Calculations on the (100) surface of LaZnRhGe2 (I-4m2) (6.2 Å film) with hybrid DFT (HSE06) (remark: doubtful: it includes the strain energy of another functional's geometry) yield a surface energy per unit area of 1.33 J/m2.
Calculations on a monoclinic In₂GaAlTe₄(100) slab (C2, No. 5) (10.5 Å film) with DFT (r2SCAN) (remark: doubtful: the cells may differ in a second way, such as a distortion that only some of them made, so their differences needn't come from the stated change) yield a surface energy per unit area of 0.29 J/m2.
With r2SCAN+D3(BJ)-ATM, we obtain for a tetragonal V₅Al₃(100) slab (I4/mmm, No. 139) (9.1 Å film) a surface energy per unit area of 2.43 J/m2.
Calculations on the (001) surface of La2HfZrPt2 (Ibam) (4.7 Å film) with hybrid DFT (HSE06) (remark: doubtful: it includes the strain energy of another functional's geometry) yield a surface energy per unit area of 1.19 J/m2.
With DFT (LDA), we obtain for a tetragonal NaAg₂Cl₃(110) slab (I4/mmm, No. 139) (11.0 Å film) (remark: doubtful: it includes the strain energy of another functional's geometry) a surface energy per unit area of 0.30 J/m2.
With BLYP, we obtain for an orthorhombic BaSrZnP₂(110) slab (Cmc2₁, No. 36) (8.2 Å film) (remark: doubtful: it includes the strain energy of another functional's geometry) a surface energy per unit area of 0.66 J/m2.
Calculations on a hexagonal TaFeGe(10-10) slab (P-62m, No. 189) (10.7 Å film) with SevenNet-0 (machine-learned potential) yield a surface energy per unit area of 2.22 J/m2.
Calculations on a tetragonal LaNiCuSi₂(100) slab (I-4m2, No. 119) (4.1 Å film) with PET-MAD-S 1.6 (machine-learned potential) yield a surface energy per unit area of 1.47 J/m2.
Calculations on the (11-20) surface of Sr2NiCu3Si2 (P3m1) (8.1 Å film) with HSE03 (remark: doubtful: it includes the strain energy of another functional's geometry) yield a surface energy per unit area of 1.03 J/m2.
With hybrid DFT (HSE06), we obtain for a trigonal MgSc₂SnO₆(10-10) slab (P-3m1, No. 164) (11.6 Å film) a surface energy per unit area of 0.70 J/m2.
With optB88-vdW, we obtain for the (10-10) surface of RhNiP (P-62m) (15.3 Å film) (remark: doubtful: it includes the strain energy of another functional's geometry) a surface energy per unit area of 1.64 J/m2.
With r2SCAN+SOC, we obtain for a monoclinic Ti₂TaW₂Mo₄(100) slab (C2/m, No. 12) (12.7 Å film) a surface energy per unit area of 3.19 J/m2.